Calculated properties

r²SCAN run on MnFeNi2 [R3m], (11-20) surface, 6.1 Å film finished: magnetic moment per atom = 2.1 μ_B/atom
PBEsol run on pentaniobium trisilicide [P6_3/mcm], Sc_Nb defect (8-fold site), 1 in every 20 substituted finished: N(E) within ~0.4 eV of EF = 0.748 states/eV per atom
HSE06 run on C15 ScNi2, Zn_Ni defect, dopant: Zn, 3.12% finished: N(E) within ~0.4 eV of EF = 0.513 states/eV per atom
HISS+SOC run on ruthenium boride Ru2B3 [P6_3/mmc], Pd_Ru defect, 1 in every 16 substituted finished: N(E) within ~0.4 eV of EF = 0.141 states/eV per atom